Computed values

reaction Ir(EtCp)(cod)* + O* → Ir(cyclo[C(CHCH3)CHCHCHCH])(cod)* + OH* on Ir(211), cod: 1,5-cyclooctadiene / rev-vdW-DF2 (remark: this method puts whole depositions too far uphill; an adsorbate's ring lies on the surface, and has nearly left its metal) / ΔrE for separately adsorbed species -0.82 eV
CH₃CH₂I* → C₂H₅* + I* on Rh(111) with 2.5 Me-amd per nm², 1.57 nm² cell, Me-amd: N,N'-dimethylacetamidinate / optB88-vdW//rev-vdW-DF2 (remark: not checked against measurements) / ΔrE for separately adsorbed species -1.51 eV
CH₃CH₂CH₂N(CH₃)CH₃* → CH₃CHCH₂N(CH₃)CH₃* + H* step on the (101) face of Al/Cu-terminated θ-CuAl₂ / RPBE//rev-vdW-DF2 (remark: not checked against measurements) / ΔrE for separately adsorbed species 0.67 eV
H loss from Hf(CH₃)* to give Hf(CH₂)* and H* on the Si-terminated (210) facet of HfSi (axis convention b < c < a) / r²SCAN+rVV10//rev-vdW-DF2 (remark: this method puts whole depositions too far uphill) / ΔrE for separately adsorbed species 0.56 eV
reaction Al(CH3)* → Al* + CH3* on Al/Ni-terminated NiAl(110) precovered with 5.3 Al(CH3) per nm², 0.94 nm² of surface per periodic cell / optB88-vdW//rev-vdW-DF2 (remark: this method puts whole depositions too far uphill) / ΔrE for separately adsorbed species 1.29 eV
otherwise chlorine-terminated Ge(001) 2x1 surface, reaction F* + H* → HF(g) (recombinative desorption) at the two atoms of one dimer (Ge-F and Ge-H), cell cross-section 2.56 nm² parallel to the surface / HSE06-D3(BJ)//r²SCAN+rVV10 (remark: not checked against measurements) / reaction energy to the separated products 1.44 eV / pre-desorption reaction energy (to adsorbed products) 0.92 eV / product desorption energy 0.52 eV
the reaction HCOOH* → COOH* + H* on Ru(0001) precovered with 5.9 Cl per nm², 1.02 nm² cell / optB88-vdW//rev-vdW-DF2 (remark: not checked against measurements) / ΔrE for separately adsorbed species -0.15 eV
the reaction CHNH2* → NH2* + CH* on Al-terminated Ni2Al3(10-11) / optB88-vdW//rev-vdW-DF2 (remark: not checked against measurements) / ΔrE for separately adsorbed species -2.09 eV